PBE0-D3(BJ)//ωB97X-D3(BJ) predicts that the gas-phase electron-impact dissociative ionization Ti(SiCl$_3$)Cl$_3$ + e⁻ → Cl⁺ + Ti(SiCl$_3$)Cl$_2$ + 2e⁻ (remark: not checked against measurements) has a thermochemical threshold at 0 K of 16.66 eV.
ωB97M-V//ωB97X-D3(BJ) gives the gas-phase ion-pair formation e⁻ + Rh(iPr-amd)(CO)2 → Rh(CO)2⁻ + iPr-amd⁺ (rearranged) + e⁻ (iPr-amd: N,N'-diisopropylacetamidinato) (remark: not checked against measurements) a thermochemical threshold at 0 K of 7.64 eV.
r2SCAN-D4//ωB97X-D3(BJ) predicts that the gas-phase dissociative electron attachment e⁻ + SnH3(NEt2) → SnH3⁻ + NEt2 (remark: not checked against measurements) has a thermochemical threshold at 0 K of 0.38 eV.
r2SCAN-D4//ωB97X-D3(BJ) gives the gas-phase dissociative ionization e⁻ + Ba(OH)2 → Ba(OH) + OH⁺ + 2 e⁻ (remark: not checked against measurements) a thermochemical threshold at 0 K of 17.43 eV.
r2SCAN-D4//ωB97X-D3(BJ) gives the gas-phase dissociative electron attachment e⁻ + IrCp(CO)(NMe3) → IrCp(NMe3)⁻ (rearranged) + CO (remark: not checked against measurements) a thermochemical threshold at 0 K of 2.84 eV.
B2GP-PLYP-D3(BJ)//ωB97X-D3(BJ) predicts that the gas-phase ion-pair formation e⁻ + SiMeI → SiI⁺ + CH3⁻ + e⁻ (remark: not checked against measurements) has a thermochemical threshold at 0 K of 10.14 eV.
B2GP-PLYP-D3(BJ)//ωB97X-D3(BJ) gives the gas-phase DEA reaction MoCl$_2$Br$_2$ + e⁻ → MoClBr$_2$ + Cl⁻ (remark: not checked against measurements) a thermochemical threshold at 0 K of 0.05 eV.
CCSD(T)//ωB97X-D3(BJ) gives the gas-phase dissociative electron attachment e⁻ + In(OMe)2 → In(OMe) + OCH3⁻ (remark: not checked against measurements) a thermochemical threshold at 0 K of -0.42 eV.
PBE0-D3(BJ)//ωB97X-D3(BJ) predicts that the gas-phase dissociative ionization e⁻ + MoF3 → MoF2⁺ + F + 2 e⁻ (remark: not checked against measurements) has a thermochemical threshold at 0 K of 14.11 eV.
CCSD(T)//ωB97X-D3(BJ) predicts that the gas-phase dissociative electron attachment e⁻ + Pd(allyl)(OH) → Pd(allyl) + OH⁻ (remark: not checked against measurements) has a thermochemical threshold at 0 K of 1.84 eV.
B2GP-PLYP-D3(BJ)//ωB97X-D3(BJ) gives the gas-phase dissociative electron attachment e⁻ + InMe(NHtBu) → In(NHtBu) + CH3⁻ (remark: not checked against measurements) a thermochemical threshold at 0 K of 0.72 eV.
B2GP-PLYP-D3(BJ)//ωB97X-D3(BJ) predicts that the gas-phase DI channel e⁻ + BH$_3$(AsH$_3$) → 2e⁻ + BH$_2$(AsH$_3$)⁺ + H (remark: not checked against measurements) has a thermochemical threshold at 0 K of 10.41 eV.
B2GP-PLYP-D3(BJ)//ωB97X-D3(BJ) gives the gas-phase ion-pair formation e⁻ + IrCp(CNMe) → Ir(CNMe)⁺ + Cp⁻ + e⁻ (CNMe: methyl isocyanide) (remark: not checked against measurements; a ground state's spin is unsure) a thermochemical threshold at 0 K of 8.85 eV.
PBE0-D3(BJ)//ωB97X-D3(BJ) gives e + TaCl$_4$(O$_2$CH) → O$_2$CH + TaCl$_4$+ + 2e (dissociative ionization, gas phase) (remark: not checked against measurements) a thermochemical threshold at 0 K of 11.19 eV.
B2GP-PLYP-D3(BJ)//ωB97X-D3(BJ) predicts that the gas-phase dissociative electron attachment e⁻ + GaEtCl → GaCl + C2H5⁻ (remark: not checked against measurements) has a thermochemical threshold at 0 K of 1.02 eV.
ωB97M-V//ωB97X-D3(BJ) predicts that the gas-phase dissociative electron attachment e⁻ + SbH(NHMe)2 → Sb(NHMe)2 + H⁻ (remark: not checked against measurements) has a thermochemical threshold at 0 K of 1.97 eV.